Simulation summary

Crystal & Space group & Case & measured & Method & Result \\
\hline
Sn$_{3}$Ge$_{8}$C & No. 6 & - & - & DFT-LDA & cell parameter a 7.038 Å; lattice parameter b 3.945 Å; unit-cell edge length c 9.807 Å; ρ$_{calc}$ 5.788 g/cm^3; mean distance to the closest neighbouring atom 2.333 Å; conventional unit-cell parameter β 90.77 deg \\
Ru$_{3}$Co$_{3}$Ni & No. 160 & uniaxial strain ∥ [0001]: +3% & - & DFT (PBEsol) & cell parameter a 2.570 Å; unit-cell edge length c 44.34 Å; ρ$_{calc}$ 10.58 g/cm^3; mean distance to the closest neighbouring atom 2.524 Å; distance from cobalt to the closest atom in its first coordination shell 2.467 Å; distance from Co to its farthest first-shell neighbor 2.626 Å \\
Zn$_{3}$S$_{2}$Se & No. 8 & uniaxial strain ∥ [100]: -2.4% & - & r2SCAN meta-GGA & cell parameter a 14.03 Å; lattice parameter b 3.891 Å; unit-cell edge length c 9.320 Å; ρ$_{calc}$ 4.602 g/cm^3; mean distance to the closest neighbouring atom 2.340 Å; distance from selenium to the closest atom in its first coordination shell 2.408 Å \\
4H-SiC & P63mc & +0.8% uniaxial strain along [1-100] & unstrained SiC (4-layer polytype, P63mc): density 3.2 g/cm³ (ceramic, sintered, mixed 4H/6H, powder with 1.69 wt% O); unstrained SiC (4H, P63mc): a = 3.079, c = 10.073 Å & DFT (PBEsol) & cell parameter a 3.095 Å; unit-cell edge length c 10.07 Å; ρ$_{calc}$ 3.203 g/cm^3; mean distance to the closest neighbouring atom 1.887 Å; distance from silicon to the closest atom in its first coordination shell 1.886 Å; distance from Si to its farthest first-shell neighbor 1.895 Å \\
Ge$_{2}$ZrSiO$_{6}$ & No. 25 & pressurized to 3 GPa & - & DFT (PBEsol) & cell parameter a 3.775 Å; lattice parameter b 7.140 Å; unit-cell edge length c 4.375 Å; ρ$_{calc}$ 5.077 g/cm^3; mean distance to the closest neighbouring atom 1.859 Å; average nearest-neighbor distance at the 5-coordinate Si site 1.775 Å \\
NbMo$_{5}$N$_{6}$ & No. 12 & uniaxial strain ∥ [001]: -3% & - & r2SCAN meta-GGA & cell parameter a 12.44 Å; lattice parameter b 2.896 Å; unit-cell edge length c 7.335 Å; ρ$_{calc}$ 9.102 g/cm^3; mean distance to the closest neighbouring atom 2.134 Å; distance from molybdenum to the closest atom in its first coordination shell 2.110 Å \\
CoNi$_{3}$Si$_{4}$ & No. 6 & pressurized to 8 GPa & - & DFT (PBE) & cell parameter a 5.224 Å; lattice parameter b 3.118 Å; unit-cell edge length c 5.693 Å; ρ$_{calc}$ 6.221 g/cm^3; mean distance to the closest neighbouring atom 2.259 Å \\
Ge$_{2}$Y$_{2}$Te$_{5}$ & No. 164 & uniaxial strain ∥ [1$\bar{1}$00]: -1.5% & - & rev-vdW-DF2 & cell parameter a 4.252 Å; unit-cell edge length c 17.47 Å; ρ$_{calc}$ 5.782 g/cm^3; mean distance to the closest neighbouring atom 2.979 Å; distance from yttrium to the closest atom in its first coordination shell 2.959 Å; distance from Y to its farthest first-shell neighbor 3.210 Å \\
ZnSnN$_{2}$ & No. 187 & - & - & DFT (PBEsol) & cell parameter a 3.630 Å; unit-cell edge length c 4.487 Å; ρ$_{calc}$ 6.877 g/cm^3; mean distance to the closest neighbouring atom 2.096 Å; distance from zinc to the closest atom in its first coordination shell 2.096 Å; distance from Zn to its farthest first-shell neighbor 2.243 Å \\
HfTi3O8 & C2/m & +1.6% uniaxial strain along [001] & - & DFT (PBE) & cell parameter a 9.291 Å; lattice parameter b 6.066 Å; unit-cell edge length c 4.783 Å; ρ$_{calc}$ 5.545 g/cm^3; mean distance to the closest neighbouring atom 1.974 Å; distance from titanium to the closest atom in its first coordination shell 1.951 Å \\
AlInN2 & R3m & +2% biaxial strain in the (0001) plane & - & DFT (PBEsol) & cell parameter a 3.367 Å; unit-cell edge length c 16.23 Å; ρ$_{calc}$ 5.310 g/cm^3; mean distance to the closest neighbouring atom 1.965 Å; distance from indium to the closest atom in its first coordination shell 2.114 Å; distance from In to its farthest first-shell neighbor 2.180 Å \\
ordered W$_{0.5}$Mo$_{0.5}$Te$_{2}$ & - & nanosheet & - & DFT (PBEsol) & cell parameter a 3.494 Å; lattice parameter b 6.053 Å; mean distance to the closest neighbouring atom 2.706 Å; vertical height h between the lowest and highest atoms 3.613 Å; distance from tellurium to the closest atom in its first coordination shell 2.705 Å; distance from Te to its farthest first-shell neighbor 2.711 Å \\